Calculations on LaBa₃Se₄ (Cmmm, orthorhombic) with r2SCAN+rVV10 yield a visible transmittance T_vis at a film thickness of 10 nm of 95 %, a width of the hyperbolic frequency range of 0.00 eV and a mean imaginary dielectric constant ε₂ due to interband transitions at wavelengths of 800 to 2500 nm of 0.94. Calculations on GaZnPd₂Sc₄ (R3̄m, rhombohedral) with r²SCAN yield an ωp of 5.02 eV, a vF,rms of 5.53 ×10⁵ m/s, a resistivity–mean free path product (ρλ) of 11.0 ×10⁻¹⁶ Ω m², a lowest plasma frequency ωp of 5.00 eV, a plasma frequency along the direction where it is highest of 5.03 eV and an electrical resistivity times electron mean free path (ρ·λ) for transport along the best axis of 11.0 ×10⁻¹⁶ Ω m².